First-principles data

Within HSE, Li_{Zn} (next to 4 Ca and 4 La) in CaLa2Zn3 [P4/mmm, #123] (1 of 12 replaced) is found to have a substitution energy of 0.46 eV.